Calculated properties

Calculations on BaSrNb$_4$O$_{12}$ [P2/m] (-1.2% equibiaxial strain in (100)) with GGA-PBEsol yield a mean electron effective mass of 0.89 m_e. Calculations on CaAu2Al [P63/mmc] with PET-OMAD-S (machine-learned potential) yield an elastic constant C44 of 36.41 GPa, a Poisson's ratio (Hill average) of 0.303, a longitudinal speed of sound in a polycrystal of 3.463 km/s, a transverse speed of sound in a polycrystal of 1.840 km/s and an elastic Debye temperature of 225.3 K. With AM05, we obtain for Li$_2$AgF$_3$ [P-3m1] (pressurized to 4.5 GPa) a volume of 10 Å³/atom. With TPSS, we obtain for V2Se [P4/nmm] (+2.4% uniaxial strain along [001]) a density of states within about 0.2 eV of the Fermi level of 0.848 states/eV per atom.